First-principles data

## ScAl₇P₈(101̄0) surface (P3m1), against: water
band alignment (HSE06, as a correction to r2SCAN+rVV10) results
remark: about 0.5 eV more on a face of like energy
CBM energy above the H⁺/H₂ level at pH 7 (HSE06): 0.21 eV